r2SCAN predicts that YPd4Zn3 intermetallic (space group #166) has an Y-site V_zz of -3.82 ×10²¹ V/m² and a η of the EFG at Y of 0.00. r2SCAN predicts that Mg5Pd2Sn4 (space group Pbam) has a Pd-site V_zz of -3.37 ×10²¹ V/m², a η of the EFG at Pd of 0.21, a Pd quadrupolar coupling constant C_Q (absolute value) of 53.8 MHz and a highest Pd NQR frequency of 16.0 MHz. r2SCAN gives MgTa4Ru5 (space group P4/mmm) a Mg-site V_zz of -0.23 ×10²¹ V/m², a η of the EFG at Mg of 0.00, a Mg quadrupolar coupling constant C_Q (absolute value) of 1.10 MHz and a highest Mg NQR frequency of 0.329 MHz. r2SCAN predicts that Ba3Au2Sn2 intermetallic (space group #12) has a Sn-site V_zz of 11.6 ×10²¹ V/m² and a η of the EFG at Sn of 0.57. r²SCAN+U predicts that tetragonal copper chromite (space group #141) has a Cu-site V_zz of -17.3 ×10²¹ V/m², a η of the EFG at Cu of 0.00, a Cu quadrupolar coupling constant C_Q (absolute value) of 92.0 MHz, a highest Cu NQR frequency of 46.0 MHz, a Cr-site V_zz of -1.42 ×10²¹ V/m² and a η of the EFG at Cr of 0.45. r2SCAN predicts that the lead yttrium copper oxide PbYCuO3 (space group #63) has a Pb-site V_zz of 23.4 ×10²¹ V/m², a η of the EFG at Pb of 0.79, an Y-site V_zz of 11.6 ×10²¹ V/m², a η of the EFG at Y of 0.27, a Cu-site V_zz of -10.8 ×10²¹ V/m² and a η of the EFG at Cu of 0.12. r2SCAN gives Y6CdSi2S14 (space group #143) a Cd-site V_zz of 0.45 ×10²¹ V/m² and a η of the EFG at Cd of 0.00. r2SCAN gives the rubidium lithium thallium fluoride RbLiTlF5 (space group #15) a Rb-site V_zz of 6.72 ×10²¹ V/m², a η of the EFG at Rb of 0.38, a Rb quadrupolar coupling constant C_Q (absolute value) of 21.7 MHz, a highest Rb NQR frequency of 11.1 MHz, a Li-site V_zz of 0.027 ×10²¹ V/m² and a η of the EFG at Li of 0.28. r²SCAN+rVV10 gives the bismuth scandium sulfide BiScS2 (space group #13) a Bi-site V_zz of 78.8 ×10²¹ V/m², a η of the EFG at Bi of 0.01, a Bi quadrupolar coupling constant C_Q (absolute value) of 804 MHz, a highest Bi NQR frequency of 134 MHz, a Sc-site V_zz of -0.53 ×10²¹ V/m² and a η of the EFG at Sc of 0.00. r²SCAN+U predicts that the barium lanthanum molybdenum oxide Ba2LaMoO6 (space group #14) has a Ba-site V_zz of -7.09 ×10²¹ V/m², a η of the EFG at Ba of 0.37, a Ba quadrupolar coupling constant C_Q (absolute value) of 40.5 MHz, a highest Ba NQR frequency of 20.7 MHz, a La-site V_zz of 8.11 ×10²¹ V/m² and a η of the EFG at La of 0.38. r2SCAN gives MgZr6Zn23 intermetallic (space group #225) a Mg-site V_zz of 0.00 ×10²¹ V/m², a Zr-site V_zz of 3.76 ×10²¹ V/m², a η of the EFG at Zr of 0.00, a Zr quadrupolar coupling constant C_Q (absolute value) of 16.0 MHz and a highest Zr NQR frequency of 4.80 MHz. r2SCAN gives the silver copper gallium sulfide Ag2CuGaS4 (space group #82) a Cu-site V_zz of 0.07 ×10²¹ V/m², a η of the EFG at Cu of 0.00, a Cu quadrupolar coupling constant C_Q (absolute value) of 0.396 MHz, a highest Cu NQR frequency of 0.198 MHz, a Ga-site V_zz of -0.29 ×10²¹ V/m² and a η of the EFG at Ga of 0.00.